Computed values

Crystal; Space group; System; Method; Remark; Result
orthorhombic Hf2SnGeO8; Pmmm, orthorhombic; V_Hf^{0} (site 2 of 3), 24 atoms/cell; PBEsol; -; "net spin moment of the cell 3.925 μB; largest spin moment on one atom 0.492 μB"
rhombohedral silver gallium ditelluride (AgGaTe2); R3m, rhombohedral; (11-20) facet, 8.9 Å thick layer; rMS-RPBEl; doubtful: it includes the strain energy of another functional's geometry; surface energy 0.03 J/m2
Cd2SSe; Pmmn; -; r2SCAN+D3(BJ)-ATM; -; formation energy -0.73 eV/atom
tetragonal MgTi2Pt2; P4/mbm, tetragonal; -; EAM (force field); doubtful: it relaxed to a cell whose proportions differ from the given one's by over 8%; bulk modulus 121 GPa